- amorphous InGaZnO4 of low density (4.75 g/cm³), O atom (bonded to 2 In and 2 Zn at 1.99 to 2.31 Å), defect-free, quenched sample 3: HSE06 on r2SCAN geometries (remark: such values missed their lab check; a learned potential made the glass) ¹⁷O quadrupole coupling C_Q (eQV_zz/h) 2.39 MHz